First-principles data

[r2SCAN+SOC] Al4V4Nb3Ta [Pmm2, No. 25], +0.5% equibiaxial strain in (001): density of states within about 0.4 eV of the Fermi energy = 0.816 states/eV per atom, energy relative to the unstrained structure = 0.689 meV per atom, ⟨σ_∥⟩ (tension positive) = 1.521 GPa
[DFT (LDA)] Ga2Zn3Pd3Ba3Si [Cm, No. 8]: density of states within about 0.4 eV of the Fermi energy = 0.605 states/eV per atom
[SG4] Sc2SiSe [C2/m]: density of states within about 0.4 eV of the Fermi energy = 0.314 states/eV per atom
[DFT (r2SCAN)] Ru3Nb2Y [P4/mmm, No. 123]: density of states within about 0.4 eV of the Fermi energy = 0.760 states/eV per atom
[r2SCAN+D3(BJ)] HfHgLaP3 [P21/m, No. 11], at the lattice parameters of LaHgHfAs3: density of states within about 0.4 eV of the Fermi energy = 0.166 states/eV per atom
[DFT (r2SCAN)] Y4AsSb3 [Cmmm, No. 65]: density of states within about 0.4 eV of the Fermi energy = 0.122 states/eV per atom
[DFT (r2SCAN)] NiCo7Ti4 [P2/m, No. 10]: density of states within about 0.4 eV of the Fermi energy = 1.307 states/eV per atom
[rVV10] Sn2S3Te [C2/m, No. 12]: density of states within about 0.4 eV of the Fermi energy = 0.235 states/eV per atom, highest Γ-point phonon frequency of the simulation cell = 284.1 cm-1
[rev-vdW-DF2+SOC] BaNiO3 [Pm-3m]: density of states within about 0.4 eV of the Fermi energy = 1.104 states/eV per atom, maximum atom-resolved spin moment = 0.427 μB, magnitude of the largest atomic orbital magnetic moment = 0.052 μB
[DFT (PBEsol)] In4BiSb2Se [I-42m]: density of states within about 0.4 eV of the Fermi energy = 0.291 states/eV per atom, G_Hill = 10.43 GPa, VRH-averaged elastic modulus E = 28.68 GPa, stiffness matrix element C11 = 49.95 GPa, stiffness matrix element C12 = 33.25 GPa, stiffness matrix element C13 = 32.59 GPa
[DFT (PBEsol)] Ru2FeNb9 [C2/m, No. 12]: density of states within about 0.4 eV of the Fermi energy = 0.725 states/eV per atom, G_Hill = 82.52 GPa, VRH-averaged elastic modulus E = 219.7 GPa, highest Γ-point phonon frequency of the simulation cell = 268.1 cm-1, energy relative to the composition-weighted average of Nb3Ru and Nb3Fe in their P4/mmm forms = 1.160 meV per atom, ν_H = 0.331
[optB86b-vdW] VMo4ZrN6 [R3, No. 146]: density of states within about 0.4 eV of the Fermi energy = 0.586 states/eV per atom
[hybrid DFT (HSE06)] InAl2Co5 [I4/mmm, No. 139]: density of states within about 0.4 eV of the Fermi energy = 0.331 states/eV per atom, spin polarisation in the vicinity of the Fermi level = -39.73 %, maximum atom-resolved spin moment = 2.253 μB
[DFT (PBEsol)] TaGe [Cmmm]: density of states within about 0.4 eV of the Fermi energy = 0.671 states/eV per atom, highest Γ-point phonon frequency of the simulation cell = 260.0 cm-1
[hybrid DFT (HSE06)] IrBaGe3 [Fmm2, No. 42]: density of states within about 0.4 eV of the Fermi energy = 0.328 states/eV per atom
[DFT (r2SCAN)] W4Si3Ge5 [Imm2, No. 44], at 5 GPa: density of states within about 0.4 eV of the Fermi energy = 0.163 states/eV per atom
[DFT (LDA)] In6AsPS4 [C2/m]: density of states within about 0.4 eV of the Fermi energy = 0.281 states/eV per atom
[r2SCAN+rVV10] Pt2NbTa [C2/m, No. 12]: density of states within about 0.4 eV of the Fermi energy = 0.748 states/eV per atom
[DFT (r2SCAN)] Al2PdNi3Mg2 [I4mm, No. 107]: density of states within about 0.4 eV of the Fermi energy = 0.450 states/eV per atom, highest Γ-point phonon frequency of the simulation cell = 354.1 cm-1, energy relative to the composition-weighted average of MgNi2Al and MgPd2Al in their P4/mmm forms = 13.04 meV per atom
[revTPSS] rhodium aluminide [P4/mmm, No. 123]: density of states within about 0.4 eV of the Fermi energy = 0.345 states/eV per atom
[r2SCAN+rVV10+SOC] Nb10SnPb [C2/m]: density of states within about 0.4 eV of the Fermi energy = 0.777 states/eV per atom, energy relative to the composition-weighted average of Nb5Sn and Nb5Pb in their Cmmm forms = 0.492 meV per atom
[DFT (r2SCAN)] Zr8AgAuIn2 [C2/m]: density of states within about 0.4 eV of the Fermi energy = 0.862 states/eV per atom
[hybrid DFT (HSE06)] Bi6La3SbAs2 [C2/m, No. 12]: density of states within about 0.4 eV of the Fermi energy = 0.475 states/eV per atom
[DFT (r2SCAN)] Ga2InPtLa [F222, No. 22]: density of states within about 0.4 eV of the Fermi energy = 0.442 states/eV per atom, highest Γ-point phonon frequency of the simulation cell = 238.0 cm-1
[PBEsol+D3(BJ)] PbBeSb2 [I-42d, No. 122]: density of states within about 0.4 eV of the Fermi energy = 0.177 states/eV per atom
[hybrid DFT (HSE06)] GaNi9Ge2 [P-3m1, No. 164]: density of states within about 0.4 eV of the Fermi energy = 0.174 states/eV per atom, spin polarisation in the vicinity of the Fermi level = 64.32 %, maximum atom-resolved spin moment = 0.650 μB
[DFT (r2SCAN)] Cu2PtNiSr4P4 [Imm2, No. 44], -1% equibiaxial strain in (001): density of states within about 0.4 eV of the Fermi energy = 0.308 states/eV per atom, energy relative to the unstrained structure = 2.071 meV per atom, ⟨σ_∥⟩ (tension positive) = -1.558 GPa
[DFT (PBEsol)] Mn3ScHf2Ge3 [Amm2, No. 38]: density of states within about 0.4 eV of the Fermi energy = 0.760 states/eV per atom, spin polarisation in the vicinity of the Fermi level = -21.36 %, G_Hill = 78.61 GPa, VRH-averaged elastic modulus E = 191.8 GPa, highest Γ-point phonon frequency of the simulation cell = 300.7 cm-1, maximum atom-resolved spin moment = 2.318 μB
[optB88-vdW] IrCoRu2Mo2Si6 [Fmm2, No. 42], +2.4% [010]/[001] shear strain: density of states within about 0.4 eV of the Fermi energy = 0.442 states/eV per atom
[WC] Al4Ru2Ti3Sc3 [I4/mmm, No. 139], +6.75% [100]/[001] shear strain: density of states within about 0.4 eV of the Fermi energy = 0.786 states/eV per atom
[hybrid DFT (HSE06)] GaFe3Si2 [P6/mmm, No. 191]: density of states within about 0.4 eV of the Fermi energy = 0.270 states/eV per atom, maximum atom-resolved spin moment = 2.622 μB
[MS2] SnInAg10 [C2/m, No. 12]: density of states within about 0.4 eV of the Fermi energy = 0.275 states/eV per atom